First-principles data

| Compound | Case | Method | Remark | Result |
|---|---|---|---|---|
| clean (0001) facet of Ru | tetrakis(dimethylamido)hafnium adsorbed on a full inhibitor layer of 1,3-diisopropylimidazol-2-ylidene (bound by IiPr → C9H15N2* + ½ H2; 1.9 per nm²), less one molecule per cell,, 1.57 nm² supercell, gas pressure 10 Pa | transition-state theory on r2SCAN+rVV10 | not checked against measurements; it binds more strongly between the inhibitors; rates may be too high at low temperature; with estimated vibrations | log10 of the equilibrium fractional coverage by the intact molecule at 250 °C, ignoring reactions -4.3 |
| clean (110) facet of W | reaction MoCp2H2 → C10H11Mo* + H* (by C-H scission; MoCp2H2 = bis(cyclopentadienyl)dihydridomolybdenum) at a full inhibitor layer of bis(dimethylamino)dimethylsilane (bound by SiMe2(NMe2)2 → SiC4H12N* + C2H6N*; 1.3 per nm²), 1.48 nm² supercell, gas pressure 10 Pa | transition-state theory on rev-vdW-DF2//r2SCAN+rVV10 | not checked against measurements; an unconfirmed saddle; other bonds change too; the inhibitors move aside, over an unknown barrier; the top may be a constrained point on the way into the layer; with estimated vibrations | log10 k_fwd (k_fwd in s⁻¹, adsorbed reactant) at 250 °C 3.5; log10 of the reverse rate constant in s⁻¹ at 250 °C 4.8; log10 of the reactive sticking probability at 250 °C -8.8 |
| bare (100) face of TiN | reaction LaCp3 → C15H14La* + H* (by C-H scission, on the surface's metal atoms; LaCp3 = tris(cyclopentadienyl)lanthanum) at a full inhibitor layer of aniline (bound by aniline → C6H6N* + ½ H2; 4.5 per nm²), less one molecule per cell,, 1.78 nm² supercell, gas pressure 10 Pa | transition-state theory on optB88-vdW//r2SCAN+rVV10 | not checked against measurements; with estimated vibrations | Arrhenius Ea of the reaction from the adsorbed state at 250 °C 0.90 eV; log10 k_fwd (k_fwd in s⁻¹, adsorbed reactant) at 250 °C 4.0; log10 of the reactive sticking probability at 250 °C -3.1 |
| clean (111) facet of Cu | reaction Hf(MeCp)2Me2 → Hf(MeCp)2Me* + Me* (Hf(MeCp)2Me2 = dimethylbis(methylcyclopentadienyl)hafnium) at a full inhibitor layer of butanethiol (bound by BuSH → C4H9S* + ½ H2; 6.1 per nm²), lateral cell area: 1.48 nm² | optB88-vdW//r2SCAN+rVV10 | not checked against measurements; a product has no bond to the surface, and might desorb; a surface atom is drawn up, over an unknown barrier | reaction energy from the separated reactants to the adsorbed products 1.60 eV |
| amorphous HfO₂ carrying chemisorbed O-Co(C₅H₅)* (from CoCp2 + O-H*, CpH eliminated), 6.7 OH per nm² | H2 adsorbed, lateral cell area: 1.19 nm² | r2SCAN+rVV10 | one patch of a glass that a learned potential made; the precursor's own reaction is doubtful; the reference surface relaxed to a lower form | adsorption-induced dipole moment per cell, positive if its positive end points away from the surface 0.01 e Å; ZPE correction to the adsorption energy 0.05 eV; entropy change upon adsorption within the harmonic approximation, T = 250 °C, p = 1 bar -67 J/(mol K) |
| methylated amorphous SiO2 (a model of SiOCH), with 2.8 Si-CH3 and 1.4 OH per nm², carrying the product of O-H* + Mo(C6H6)2 → O-Mo(C6H6)(C6H6·H)* | reaction Mo(C6H6)(C6H6·H)* + H2 → Mo(C6H6·H)(H2)* + C6H6 (with the co-reactant's H-H bond parted), lateral cell area: 1.45 nm² | r2SCAN+rVV10 | one patch of a glass that a learned potential made; the slab may have a lower form | dTS(Mo–H) of the bond formed in the reaction 2.49 Å; Mo-C interatomic distance at the TS geometry (min. of 6 bonds broken in the reaction) 2.28 Å; longest of the 6 scissile Mo–C bond lengths in the TS geometry 3.04 Å; lower bound on the saddle-point imaginary frequency 79 1/cm; ΔZPE‡ relative to the separated reactants 0.08 eV |